Calculated properties

Within r²SCAN+rVV10 on rescaled PBEsol geometries, the solute W on the (111) surface of Cu [Fm-3m] (unreconstructed, with the B step (close-packed, with a triangular microfacet), on the vicinal (332) surface with terraces 11.7 Å wide, one W per 7.6 Å of step, with W in place of a top-layer Cu atom at the step's foot) is found to have a magnetic moment on the W atom of 0.0 μ_B. Tungsten diffusing by the vacancy mechanism in Ti2N [P42/mnm, No. 136] (replacing titanium, with a titanium-site vacancy as its partner) was studied in r²SCAN, where its magnetic moment of W in the lowest-energy state equals 0.0 μ_B, its ΔV_rel (ground state) equals -4.1 Å^3 and its shortest W–N interatomic distance in the most stable configuration equals 2.09 Å. W migration by the interstitial mechanism in Ta2AlC [P63/mmc] was studied in r²SCAN, where its magnetic moment of W in the lowest-energy state equals 0.0 μ_B, its ΔV_rel (ground state) equals 15.5 Å^3, its shortest W–Al interatomic distance in the most stable configuration equals 2.39 Å and its shortest W–Ta interatomic distance in the most stable configuration equals 2.67 Å. W migration by the vacancy mechanism in Hf [P63/mmc] (on Hf's site, paired with a vacancy of Hf) was studied in r²SCAN, where its magnetic moment of W in the lowest-energy state equals 0.0 μ_B, its ΔV_rel (ground state) equals -15.9 Å^3 and its shortest W–Hf interatomic distance in the most stable configuration equals 2.92 Å.